Formula, Case, Functional, Remark, Result
"indium gallium oxide (amorphous, 1 In per 1 Ga)", "O atom (bonded to 1 In and 2 Ga; 2.65 Å from the defect) at an O vacancy holding one H (charge -1; as H on metal; the missing O was bonded to 3 In and 1 Ga; nearest metals In at 1.6 Å, Ga at 1.7 Å, In at 2.4 Å, In at 2.4 Å and Ga at 3.6 Å)", DFT-r2SCAN, "not checked against measurements; a learned potential made the glass; metals trap two of the electrons, and in HSE06 such forms are almost never as stable as charge +1; without the cell's charged background, about 0.2 eV higher per unit of positive charge; with the core hole its sign may differ", initial-state O 1s binding-energy shift (relative to its element's mean in the defect-free film) 0.82 eV; initial-state O 1s binding-energy shift (relative to the same atom without the defect) 0.17 eV
"amorphous multicomponent oxide with In, Ga and Zn cations in a mole ratio of 5:1:3", "O atom (bonded to 2 In and 1 Zn; 3.96 Å from the defect) at an O vacancy holding two H (charge 0; as two H on metals; the missing O was bonded to 2 In and 2 Zn; nearest metals In at 2.1 Å, Zn at 2.3 Å, In at 2.4 Å, Zn at 2.6 Å and Zn at 3.7 Å)", DFT-r2SCAN, not checked against measurements; a learned potential made the glass; with the core hole its sign may differ, initial-state O 1s binding-energy shift (relative to its element's mean in the defect-free film) -0.29 eV; initial-state O 1s binding-energy shift (relative to the same atom without the defect) -0.17 eV
amorphous In-Ga-Zn oxide (In:Ga:Zn = 1:3:6), "O atom (bonded to 2 In and 1 Ga; 1.66 Å from the defect) at interstitial H (charge -1; as a hydroxyl; nearest metals Ga at 2.5 Å, Zn at 2.5 Å, In at 3.0 Å, In at 3.0 Å and Ga at 3.0 Å)", DFT-r2SCAN, "not checked against measurements; a learned potential made the glass; it may ionize in a larger cell; metals trap two of the electrons, and in HSE06 such forms are almost never as stable as charge +1; without the cell's charged background, about 0.2 eV higher per unit of positive charge; with the core hole its sign may differ", initial-state O 1s binding-energy shift (relative to its element's mean in the defect-free film) -0.19 eV; initial-state O 1s binding-energy shift (relative to the same atom without the defect) 0.32 eV
amorphous In-Ga-Zn oxide (In:Ga:Zn = 2:1:3), "O atom (bonded to 1 In, 1 Ga and 2 Zn; 3.96 Å from the defect) at an O vacancy holding two H (charge +2; as one H on metal and a hydroxyl; the missing O was bonded to 3 In and 1 Zn; nearest metals In at 2.0 Å, Zn at 2.3 Å, In at 2.4 Å, In at 2.8 Å and Zn at 2.8 Å)", DFT-r2SCAN, "not checked against measurements; a learned potential made the glass; without the cell's charged background, about 0.2 eV higher per unit of positive charge; with the core hole its sign may differ", initial-state O 1s binding-energy shift (relative to its element's mean in the defect-free film) 0.61 eV; initial-state O 1s binding-energy shift (relative to the same atom without the defect) 0.53 eV
"amorphous multicomponent oxide with In, Ga and Zn cations in a mole ratio of 3:1:1", "O atom (neighbours Zn at 1.96 Å (which has 4 O), Zn at 2.05 Å (4 O), In at 2.15 Å (6 O), In at 2.21 Å (6 O)), quenched, defect-free, sample ID 5", DFT-r2SCAN, not checked against measurements; a learned potential made the glass, initial-state O 1s binding-energy shift (relative to its element's mean in the defect-free film) -0.39 eV
"indium zinc oxide (amorphous, 1 In per 2 Zn)", "O atom (bonded to 2 In and 2 Zn; 3.76 Å from the defect) at interstitial H (charge -1; as H on metal; nearest metals Zn at 1.6 Å, In at 2.2 Å, Zn at 2.4 Å, Zn at 3.1 Å and In at 3.3 Å)", DFT-r2SCAN, "not checked against measurements; a learned potential made the glass; usually not the lowest form at this charge; without the cell's charged background, about 0.2 eV higher per unit of positive charge; with the core hole its sign may differ", initial-state O 1s binding-energy shift (relative to its element's mean in the defect-free film) -0.08 eV; initial-state O 1s binding-energy shift (relative to the same atom without the defect) -0.12 eV
"amorphous multicomponent oxide with In, Ga and Zn cations in a mole ratio of 2:3:1", "O atom (bonded to 1 In and 2 Ga; 3.05 Å from the defect) at an O vacancy (charge +2; the missing O was bonded to 1 In and 2 Ga; nearest metals Ga at 2.0 Å, In at 2.0 Å, Ga at 3.0 Å, Ga at 3.1 Å and Ga at 3.5 Å)", DFT-r2SCAN, "not checked against measurements; a learned potential made the glass; without the cell's charged background, about 0.2 eV higher per unit of positive charge; with the core hole its sign may differ", initial-state O 1s binding-energy shift (relative to its element's mean in the defect-free film) 0.17 eV; initial-state O 1s binding-energy shift (relative to the same atom without the defect) 0.20 eV
amorphous In-Ga oxide (In:Ga = 2:1), "O atom (bonded to 2 In and 1 Ga; 2.63 Å from the defect) at an O vacancy holding one H (charge +1; as H on metal; the missing O was bonded to 4 In; nearest metals In at 2.0 Å, In at 2.3 Å, In at 2.4 Å, In at 2.5 Å and In at 3.3 Å)", DFT-r2SCAN, "not checked against measurements; a learned potential made the glass; includes a lasting rearrangement of the glass; without the cell's charged background, about 0.2 eV higher per unit of positive charge; with the core hole its sign may differ", initial-state O 1s binding-energy shift (relative to its element's mean in the defect-free film) -0.38 eV; initial-state O 1s binding-energy shift (relative to the same atom without the defect) 0.03 eV